DFT results

With r²SCAN+rVV10, we obtain for the band of the bend of OH bonded to Si (mixed with the Si-O stretch of OH bonded to Si; one mode per cell) at the reacting site before the step La-O-H* + Hf(NMe2)4 → La-O-Hf(NMe2)3* + HNMe2 (earlier: LaCp3 binds at O-H and loses Cp as CpH, then H2O replaces the grafted group's Cp with OH, releasing CpH (twice)) on Q³ α-cristobalite SiO2(101) surface (4.9 SiOH nm⁻²) (1.6 nm² cell) (remark: not checked against measurements; other bonds also changed, which the equation doesn't show) an infrared intensity per cell for polarization perpendicular to the surface of 69 km/mol.

Calculations on the band of the scissor of CH2 bonded to C and Si (one mode per cell) at the reacting site after the step Si-H* + Si(nPr)Cl3 → Si-Si(nPr)Cl2* + HCl on Si(100)-(2×1), with one H on each dimer atom (1.2 nm² cell) with r²SCAN+rVV10 (remark: not checked against measurements; the product may have lower forms) yield an infrared intensity per cell for polarization perpendicular to the surface of 1.1 km/mol.

Calculations on the band of the rock of CH3 bonded to Si (the higher in wavenumber of 2 such; 2 modes per cell) at the reacting site after the step O-H* + O-SiMe2(NMe2)* → (O)2SiMe2* + HNMe2 (earlier: SiMe2(NMe2)2 binds at O-H and loses NMe2 as HNMe2) on a-InGaZnO4 with 6.9 surface OH sites per nm² (1.2 nm² cell) with DFT (PBEsol) (remark: not checked against measurements; one small patch, and a learned potential made the glass; the product may have lower forms; rough, from few k-points) yield an absolute IR intensity A per cell (E ∥ surface, both directions summed) of 47 km/mol.

With r²SCAN+rVV10, we obtain for the band of the symmetric C-H stretch of CH2 bonded to C and three Ru (one mode per cell) at the reacting site after the step ZnEt2 → ZnEt* + Et* on adsorbate-free Ru(0001) (1.0 nm² cell) (remark: not checked against measurements; the product may have lower forms) an infrared intensity per cell for polarization perpendicular to the surface of 2.1 km/mol.

With rev-vdW-DF2, we obtain for the band of the rock of CH3 bonded to O (4 modes per cell) at the reacting site after the step N-H* + Si(nPr)(OMe)3 → N-Si(nPr)(OMe)2* + MeOH on β-Si3N4(0001) with 6.0 NH2 and 6.0 NH per nm² (1.5 nm² cell) (remark: not checked against measurements; the product may have lower forms) an infrared intensity per cell for polarization perpendicular to the surface of 8.1 km/mol.